La3BiO3 in C2/m, (100) surface | DFT (r2SCAN) | ionization energy 2.14 eV
MgRh2Ge2 in P-3m1 | hybrid DFT (HSE06) | density 7.82 g/cm³ | energy above competing phases 119 meV/atom
Zr5TiN4 in Cm | DFT (r2SCAN) | formation energy -1.59 eV/atom
Pd2Al in I4/mmm, (001) surface | DFT (r2SCAN) | work function 4.73 eV
SnLu₂O in Cmcm, (001)-oriented surface | DFT (r2SCAN) | work function 3.70 eV
InTiRh₂ in C2/m, (001)-oriented surface, sites: 2 | RPA, on RPBE's structures | adsorption energy of CO in the RPA -1.06 eV
CuCaLiSi in Pmmn, (011)-oriented surface | DFT (r2SCAN) | surface energy 0.67 J/m2
Bi₄Na₃Te₈ in P-3m1 | r2SCAN+rVV10 | formation energy -0.52 eV/atom
lanthanum chloride in Cmcm | DFT (r2SCAN) | net magnetic moment 0.00 μB/atom
Bi₂NiTb₅ in Pnma, (001)-oriented surface | DFT (r2SCAN) | work function 2.98 eV
In8As7P in F-43m | HSE06 with spin-orbit coupling | narrowing of HSE06's band gap by spin-orbit coupling 0.12 eV
V₂LiO₄ spinel | DFT (r2SCAN) | density 4.15 g/cm³ | energy above competing phases 12 meV/atom | cohesive energy 5.80 eV/atom | states at Fermi level 0.15 per eV per atom
CsSc2ThTe2 in P4mm | DFT (r2SCAN) | volume 32.4 Å³/atom
Al₆Fe₅Mn in Cmmm | DFT (r2SCAN) | volume 13.0 Å³/atom
Mn₂Ca₃Si₄O₁₄ in C2/c | r2SCAN+U | formation energy -3.04 eV/atom
CoSbS₃ in R-3 | DFT (r2SCAN) | net magnetic moment 0.00 μB/atom
BiCu16Zn8Si7Te31I in Cm | HSEsol | formation energy -0.28 eV/atom
Mo₃Mg₄O₁₂ in Pnma | r2SCAN+U | bulk modulus 99 GPa
Li₃SF in Pm-3m | DFT (r2SCAN) | net magnetic moment 0.00 μB/atom
Co₃Mn₂As in P-3m1 | DFT (r2SCAN) | formation energy -0.21 eV/atom
rhombohedral Fe₁₇Y₂ in R-3m | DFT (r2SCAN) | volume 13.7 Å³/atom
Mg3(AsO4)2 in P21/c | DFT (r2SCAN) | computed band gap 4.75 eV
indium(I) tetrafluoroborate in Pnma, (101)-oriented surface | DFT (r2SCAN) (remark: perhaps lowered by a distortion) | surface energy 0.08 J/m2
BaSiP₂ in I-42d | DFT (r2SCAN) | formation energy -0.84 eV/atom